Calculated properties

- Ag₃O₄S (No. 225), N substituting for O: the study of a defect (r2SCAN, against HSE06's band edges, with one trapped carrier's self-interaction removed) defect formation enthalpy at mid-gap E_F under the growth conditions most favourable to the defect 3.02 eV
- ordered AlSb₀.₅As₀.₅ (No. 115), H interstitial: the study of a defect (r2SCAN+rVV10, against HSE06's band edges) defect formation enthalpy at mid-gap E_F under the growth conditions most favourable to the defect 1.55 eV
- AlNbO₃ (No. 4), H interstitial: the study of a defect (r2SCAN, against HSE06's band edges) defect formation enthalpy at mid-gap E_F under the growth conditions most favourable to the defect 1.95 eV
- As₃Mg₄N₉Zn₂ (No. 36), vacancy on the Mg sublattice: the study of a defect (r2SCAN, against HSE06's band edges, with one trapped carrier's self-interaction removed) defect formation enthalpy at mid-gap E_F under the growth conditions most favourable to the defect 4.15 eV